PBEsol (partly with r2SCAN force constants) + T-matrix and Boltzmann transport run on 4H-SiC, Mg substitutional on C, 4H, C k site, charge state +2, 2 unpaired electrons, off-site Mg, free-carrier scattering neglected, defect concentration 1×10²⁰ cm⁻³ (remark: the same calculation in r2SCAN missed its lab check on dopants that give free carriers; leaves out scattering by the defect's spin or reorientation; from a small supercell, whose images affect the defect strongly) finished: avg. phonon-defect scattering rate (ΔM only, f = 2 THz) = 0.016 ns⁻¹, avg. phonon-defect scattering rate (ΔM only, f = 3 THz) = 0.086 ns⁻¹, avg. phonon-defect scattering rate (ΔM only, f = 4 THz) = 0.30 ns⁻¹, avg. phonon-defect scattering rate (ΔM only, f = 6 THz) = 2.2 ns⁻¹, avg. phonon-defect scattering rate (ΔM only, f = 8 THz) = 11 ns⁻¹, avg. phonon-defect scattering rate (ΔM only, f = 12 THz) = 7.1 ns⁻¹